Simulation summary

Cd2SnS2Te (P-3m1) by PBEsol -> density of states within about 0.2 eV of the Fermi level 0.154 states/eV per atom
Ta2Ru5Co (P4/mmm) by PBEsol -> density of states within about 0.2 eV of the Fermi level 1.127 states/eV per atom
Ga4N3P (R3m) by HSE06 -> density of states within about 0.2 eV of the Fermi level 0.034 states/eV per atom
La3Cu2Sn4 (C2/m), +2% biaxial strain in the (100) plane, other dimensions held by r2SCAN+SOC -> density of states within about 0.2 eV of the Fermi level 0.431 states/eV per atom
Rb2MoF6 (P-3m1) by LDA -> density of states within about 0.2 eV of the Fermi level 0.836 states/eV per atom, spin polarisation near the Fermi level 100 %, largest spin moment on one atom 1.588 μB
cobalt monoboride (CoB) (Pnma), +1.5% biaxial strain in the (100) plane, other dimensions held by r²SCAN -> density of states within about 0.2 eV of the Fermi level 0.182 states/eV per atom, energy relative to the unstrained cell 7.827 meV/atom, mean in-plane stress, positive in tension 10.92 GPa
Mn5Cr (Cmmm) by PBEsol -> density of states within about 0.2 eV of the Fermi level 1.383 states/eV per atom
Hf4Co3Au (Pm) by r2SCAN+rVV10 -> density of states within about 0.2 eV of the Fermi level 0.694 states/eV per atom